In3BN4 [P-43m] by GFN1-xTB (tight binding) → bulk modulus 107 GPa
PtPdCr$_{6}$N$_{2}$ [Fm$\bar{3}$m] by MS-B86bl → formation energy -0.06 eV per atom
Rb$_{2}$HOCl [P2$_{1}$/m] by GGA-PBEsol → formation energy -1.60 eV per atom
Cd$_{2}$Mg$_{4}$TeSe$_{5}$ [P1] by revTPSS (remark: doubtful: it includes the strain energy of another functional's geometry) → formation energy -0.99 eV per atom